r²SCAN predicts that a neutral Vac_Ga center (site 3 of 3) in Hf4PtGa3 intermetallic in Pmm2, No. 25 (32-atom supercell) has a mean outward shift of the defect site's first shell of neighbours of -0.003 Å and a largest shift of a host atom of 0.082 Å.
MACE-MPA-0 (machine-learned potential) predicts that Cs4RuO4 in C2/m has a volume of 25.7 Å³/atom.
GGA-PBEsol predicts that SnSi4C in Imm2 has a formation energy of 0.35 eV/atom.
GGA-PBEsol gives Ru3RhCo3 in R3m a lattice constant a of 2.603 Å, a lattice constant c of 43.77 Å, a density of 11.31 g/cm³, a mean distance to the nearest neighbour of 2.521 Å and a shortest distance between two atoms of 2.441 Å.
OFR2 gives a Sn_Pd center (site 2 of 2) in TiAl3-type VPd3 (1 out of 24) (remark: doubtful: it includes the strain energy of another functional's geometry) a substitution energy of -0.46 eV.
r²SCAN predicts that copper cadmium gallium sulfide (CuCdGaS3) in Cm, No. 8 has a volume of 20.7 Å³/atom.
GGA-PBEsol predicts that barium copper bismuth telluride (BaCuBiTe3) in P2_1/m, No. 11 (remark: without LO-TO splitting) has a highest zone-center phonon frequency of 162 cm-1.
r²SCAN gives NiCu2Al4 intermetallic in I4/mmm, No. 139 a lattice constant a of 5.743 Å and a lattice constant c of 5.865 Å.